When CsCuAmSe₃ [Cmcm, orthorhombic] is calculated with HSE, the calculated energy band gap is 0.00 eV.

When BaZrNb₂O₈ [P3̄m1, trigonal] is calculated with HSE, the calculated energy band gap is 5.62 eV.

We ran HSE on Ag₅BiTe₆ [C2/m, monoclinic] and found that its calculated energy band gap is 0.00 eV.

When YAgMgTe₃ [P2₁/m, monoclinic] is calculated with HSE, the calculated energy band gap is 1.08 eV.

We ran HSE on Pa₄PSe₂S [P2/m, monoclinic] and found that its calculated energy band gap is 0.00 eV.

We ran HSE on Cs₃La(N₃)₆ [P1̄, triclinic] and found that its calculated energy band gap is 5.04 eV.

When Na5TaS4Br2 [Amm2] is calculated with HSE, the calculated energy band gap is 3.62 eV.

We ran HSE on Sr₇Sn₃O₂ [Cmmm, orthorhombic] and found that its calculated energy band gap is 0.00 eV.

We ran r²SCAN on Mg2PdSn [Pmmn] and found that its calculated energy band gap is 0.00 eV.

We ran HSE on TiVO₄ [C2/m, monoclinic] and found that its calculated energy band gap is 2.70 eV.

We ran HSE on NaCuUS₃ [Cmcm, orthorhombic] and found that its calculated energy band gap is 2.22 eV.

When Sc₂NiAs₂ [P6₃mc, hexagonal] is calculated with HSE, the calculated energy band gap is 0.00 eV.

We ran HSE on Rb₃NaHg₂H₈ [P3̄m1, trigonal] and found that its calculated energy band gap is 4.14 eV.

When Eu₄AsS₃ [I4/mmm, tetragonal] is calculated with r2SCAN+rVV10, the calculated energy band gap is 0.00 eV.

We ran HSE on Zn₈As₅P [F4̄3m, cubic] and found that its calculated energy band gap is 0.00 eV.

We ran HSE on Bi3TeO7 [C2221] and found that its calculated energy band gap is 0.00 eV.

We ran r2SCAN+rVV10 on ScI2 [P63mc] and found that its calculated energy band gap is 0.00 eV.

When Mg₇SBr₁₂ [R3̄, rhombohedral] is calculated with HSE, the calculated energy band gap is 5.12 eV.

We ran r²SCAN on SrCaSn3 [Cmcm] and found that its calculated energy band gap is 0.00 eV.

We ran HSE on CuFeO [P4/nmm, tetragonal] and found that its calculated energy band gap is 0.00 eV.

When Sc2Se [C2/m] is calculated with HSE, the calculated energy band gap is 0.00 eV.

We ran HSE on Ag₂CuFeF₇ [C2/c, monoclinic] and found that its calculated energy band gap is 3.08 eV.

When Li₂YNpF₈ [I4̄, tetragonal] is calculated with HSE, the calculated energy band gap is 4.06 eV.

We ran HSE on Cd₂SnSiAs₄ [I4̄2m, tetragonal] and found that its calculated energy band gap is 0.15 eV.

When La₃CBi [Pm3̄m, cubic] is calculated with r2SCAN+rVV10, the calculated energy band gap is 0.00 eV.

When Cu₈Ge₂As [Immm, orthorhombic] is calculated with r²SCAN, the calculated energy band gap is 0.00 eV.

When AcCdSbO [P4/nmm, tetragonal] is calculated with r²SCAN, the calculated energy band gap is 0.94 eV.

We ran HSE on C₈H₁₆Cu₄I₄S₄ [P4/n, tetragonal] and found that its calculated energy band gap is 2.62 eV.

We ran r2SCAN+rVV10 on Cs₂Li₂PaSe₄ [C2/m, monoclinic] and found that its calculated energy band gap is 0.87 eV.

When YCuIn [Pmma] is calculated with r²SCAN, the calculated energy band gap is 0.00 eV.

We ran HSE on Bi₃TeS₂ [P3̄m1, trigonal] and found that its calculated energy band gap is 0.00 eV.

We ran r2SCAN+U on Fr₂LiPuI₆ [Fm3̄m, cubic] and found that its calculated energy band gap is 1.72 eV.